Simulation summary

Ba1 O4 (P2/m) / r²SCAN-L / reflectance at 589 nm: 12.40 % / refractive index at 589 nm: 0.486 / extinction coefficient at 589 nm: 0.104 / refractive index at 193 nm: 1.581 / extinction coefficient at 193 nm: 0.595